Compound & Case & Theory & Remark & Point-defect segregation energy from bulk Al$_3$Sc (negative if exothermic) [eV] \\
\hline
diffusion of the pair of substitutional Ag and a vacancy on Al sites along the coincidence interface of Al3Sc(111) with O-terminated α-quartz SiO2(0001) & 3:4 lattice match, 30° rotation, strains of 1.7% and 1.7% in SiO$_2$ & PBEsol & the same calculation in r2SCAN missed its lab check; an idealized interface; a lower structure may exist & -1.55 \\
diffusion of the pair of substitutional S and a vacancy on Sc sites along the Σ5 (210)[001] symmetric tilt grain boundary in L12 Al3Sc & - & RPBE & not checked against measurements & -1.15 \\